Task: estimate the HSE12 result for the (0001) surface of Sr2Ca2Zn3 (space group R-3m) (8.8 Å film) (remark: doubtful: it includes the strain energy of another functional's geometry).
Answer: γ$_{surf}$ 0.25 J m⁻²

Task: estimate the SevenNet-l3i5 (machine-learned potential) result for B$_2$Ba$_2$NiO$_6$ (space group C2/m).
Answer: compression modulus 70 GPa

Q: What does r2SCAN give for a (11$\bar{2}$0)-oriented film of BaCuGeSr (~9 Å thick, indexed on the ordered crystal's axes)?
A: The computed band-gap energy is 0.00 eV.

Q: What does LDA+SOC give for MgIrGe (space group P4/nmm)?
A: The computed band-gap energy is 0.00 eV.

Q: What does PBEsol give for OSSi$_2$Sr$_6$ (space group C2/m)?
A: The compression modulus is 41 GPa.

Q: What does vdW-DF-cx give for cadmium replacing gold (Cd$_{Au}$) (site 3 of 4) in Au$_4$In$_3$Sb$_3$ (space group P3m1) (8.33% Cd doping) (remark: doubtful)?
A: The electronic density of states near the Fermi level (within about 0.4 eV) is 0.368 states/eV per atom.

Task: estimate the r2SCAN result for neutral nickel on the indium site (Ni$_{In}$) in In$_3$NiSi$_2$Y$_3$ (space group P31m) (27-atom supercell, elemental reference states).
Answer: ΔE$_f$ -0.03 eV

Q: What does HSE06+D3 give for Au2AlGaS4 (space group I222)?
A: The compression modulus is 24 GPa.

Task: estimate the PBEsol result for a neutral native tin interstitial (Sn$_{i}$) in Ge$_3$Si$_{10}$Sn$_3$ (space group Cm) (32 atoms per supercell).
Answer: electronic density of states near the Fermi level (within about 0.4 eV) 0.145 states/eV per atom

Q: What does SOGGA give for P$_4$TaTi$_3$ (space group C2)?
A: The computed band-gap energy is 0.00 eV.

Task: estimate the EAM (force field) result for the (110) surface of TaW2Mo8 (space group C2/m) (12.4 Å film).
Answer: γ$_{surf}$ 2.68 J m⁻²

Task: estimate the r2SCAN result for neutral palladium on the indium site (Pd$_{In}$) (site 2 of 2) in In$_3$Mg$_{12}$Pd (space group P4/mmm) (32 atoms per supercell).
Answer: mean outward displacement of first-shell atoms from the defect site -0.096 Å and maximum change in position of a host atom 0.168 Å

Q: What does HSE06 give for a neutral titanium interstitial (Ti$_{i}$) in Sr2PbO4-type Cd$_2$O$_4$Sn (28 atoms per supercell)?
A: The computed max. energy gap near E$_F$ is 1.102 eV and the computed electronic gap between occupied and empty levels is 0.329 eV.

Task: estimate the HSE06 result for the CdSe$_2$Te$_3$Zn$_4$(010) surface (space group Cm) (d$_{slab}$ = 4.2 Å).
Answer: ionization potential (IP) 6.10 eV

Task: estimate the PBEsol result for the CLiNS(010) surface (space group Pnma) (d$_{slab}$ = 9.1 Å).
Answer: conduction band minimum below the vacuum level 2.38 eV

Q: What does GAM give for Al$_2$As$_2$Ga$_2$PSb (space group Pm)?
A: The longitudinal sound speed in the polycrystalline material is 5.168 km/s, the v$_t$ (polycrystal) is 3.117 km/s and the Debye temperature Θ$_D$ from the average sound velocity is 351.4 K.